* alpha-Al2O3 [R-3c], Mo on Al's site, in its lowest form at each charge: DD-r²SCAN (remark: the supercell may bias an open shell's anisotropy; not checked against measurements) ∂E^f/∂ε_biax, (001) plane, tensile ε > 0, q = -1, E_F = VBM -435 meV/%, rate of change of formation energy with axial tensile strain, stress applied along [100] only, charge -1, electron chemical potential at the valence band maximum -153 meV/%
* monoclinic HfO₂ [P2₁/c, No. 14], hafnium–oxygen divacancy (VHf–VO), charge-state-specific ground-state geometry: DD-r²SCAN (remark: the supercell may bias an open shell's anisotropy; a doubtful electronic state; not checked against measurements) ∂E^f/∂ε_biax, (001) plane, tensile ε > 0, q = -3, E_F = VBM -137 meV/%, rate of change of formation energy with axial tensile strain, stress applied along [100] only, charge -3, electron chemical potential at the valence band maximum -176 meV/%
* alpha-quartz SiO₂, nitrogen–fluorine complex (N_O–Fᵢ), charge-state-specific ground-state geometry: HSE06 (remark: the supercell may bias an open shell's anisotropy; not checked against measurements) ∂E^f/∂ε_biax, (001) plane, tensile ε > 0, q = -1, E_F = VBM -125 meV/%, strain derivative of the defect formation energy for uniaxial stress along [100] (tensile strain positive), charge state -1, E_F at the VBM, minimum over defect orientations -84 meV/%, max. dE_f/dε over orientations (uniaxial stress ∥ [100], tensile ε > 0, q = -1, E_F = E_VBM) -48 meV/%
* InGaZnO4 [P2/m], Li on Zn's site next to N on O's site, with its cations ordered, in its lowest form at each charge: HSE06 (remark: the supercell may bias an open shell's anisotropy; not checked against measurements) ∂E^f/∂ε_biax, (001) plane, tensile ε > 0, q = +3, E_F = VBM -20 meV/%, rate of change of formation energy with axial tensile strain, stress applied along [100] only, charge +3, electron chemical potential at the valence band maximum -51 meV/%
* beta-Ga₂O₃, nitrogen–hydrogen complex (N_O–Hᵢ), charge-state-specific ground-state geometry: r2SCAN (remark: the pair may not be bound; the supercell may bias an open shell's anisotropy; not checked against measurements) ∂E^f/∂ε_biax, (001) plane, tensile ε > 0, q = +3, E_F = VBM -68 meV/%, rate of change of formation energy with axial tensile strain, stress applied along [100] only, charge +3, electron chemical potential at the valence band maximum 58 meV/%
* HfZrO₄ [Pc, No. 7], carbon–silicon complex (CO–SiHf), ordered alloy, lowest-energy configuration for each charge state: HSE06 (remark: the supercell may bias an open shell's anisotropy; not checked against measurements) ∂E^f/∂ε_biax, (001) plane, tensile ε > 0, q = +1, E_F = VBM -11 meV/%, rate of change of formation energy with axial tensile strain, stress applied along [100] only, charge +1, electron chemical potential at the valence band maximum -19 meV/%
* cubic In₂O₃, silicon–oxygen complex (Si_In–Oᵢ), charge-state-specific ground-state geometry: DD-r²SCAN (remark: the supercell may bias an open shell's anisotropy; not checked against measurements) (dE_f/dε_∥)_min over orientations, (001) biaxial strain, tension positive, q = +2, E_F = E_VBM 11 meV/%, max. slope of formation energy vs. (001) biaxial tensile strain across orientational variants of the defect, q = +2, E_F = VBM 75 meV/%, strain derivative of the defect formation energy for uniaxial stress along [110] (tensile strain positive), charge state +2, E_F at the VBM, minimum over defect orientations -87 meV/%, max. dE_f/dε over orientations (uniaxial stress ∥ [110], tensile ε > 0, q = +2, E_F = E_VBM) 99 meV/%
* bixbyite Y₂O₃, substitutional aluminum impurity at the yttrium site (AlY), charge-state-specific ground-state geometry: r2SCAN (remark: the supercell may bias an open shell's anisotropy; not checked against measurements) (dE_f/dε_∥)_min over orientations, (001) biaxial strain, tension positive, q = +1, E_F = E_VBM 86 meV/%, max. slope of formation energy vs. (001) biaxial tensile strain across orientational variants of the defect, q = +1, E_F = VBM 120 meV/%, strain derivative of the defect formation energy for uniaxial stress along [110] (tensile strain positive), charge state +1, E_F at the VBM, minimum over defect orientations 16 meV/%, max. dE_f/dε over orientations (uniaxial stress ∥ [110], tensile ε > 0, q = +1, E_F = E_VBM) 63 meV/%
* β-Si₃N₄, boron–phosphorus complex (BSi–PSi), charge-state-specific ground-state geometry: r2SCAN (remark: the supercell may bias an open shell's anisotropy; not checked against measurements) ∂E^f/∂ε_biax, (001) plane, tensile ε > 0, q = +1, E_F = VBM 176 meV/%, strain derivative of the defect formation energy for uniaxial stress along [100] (tensile strain positive), charge state +1, E_F at the VBM, minimum over defect orientations 45 meV/%, max. dE_f/dε over orientations (uniaxial stress ∥ [100], tensile ε > 0, q = +1, E_F = E_VBM) 61 meV/%
* monoclinic ZrO2 [P21/c], Re on Zr's site, in its lowest form at each charge: DD-r²SCAN (remark: the supercell may bias an open shell's anisotropy; not checked against measurements) slope of the defect formation energy versus biaxial strain in the (001) plane (tensile positive) for charge state 0 83 meV/%, dE_f/dε (uniaxial stress ∥ [100], tensile ε > 0, q = 0) -9 meV/%
* hexagonal La₂O₃, silicon–vacancy complex (SiLa–VO), charge-state-specific ground-state geometry: HSE06 (remark: not checked against measurements) ∂E^f/∂ε_biax, (001) plane, tensile ε > 0, q = +3, E_F = VBM 243 meV/%, strain derivative of the defect formation energy for uniaxial stress along [100] (tensile strain positive), charge state +3, E_F at the VBM, minimum over defect orientations -33 meV/%, max. dE_f/dε over orientations (uniaxial stress ∥ [100], tensile ε > 0, q = +3, E_F = E_VBM) 82 meV/%
* MgO [Fm-3m], vacancy of Mg next to a vacancy of O, in its lowest form at each charge: r2SCAN (remark: the supercell may bias an open shell's anisotropy; not checked against measurements) (dE_f/dε_∥)_min over orientations, (001) biaxial strain, tension positive, q = -1, E_F = E_VBM -78 meV/%, max. slope of formation energy vs. (001) biaxial tensile strain across orientational variants of the defect, q = -1, E_F = VBM -28 meV/%, strain derivative of the defect formation energy for uniaxial stress along [110] (tensile strain positive), charge state -1, E_F at the VBM, minimum over defect orientations -37 meV/%, max. dE_f/dε over orientations (uniaxial stress ∥ [110], tensile ε > 0, q = -1, E_F = E_VBM) -13 meV/%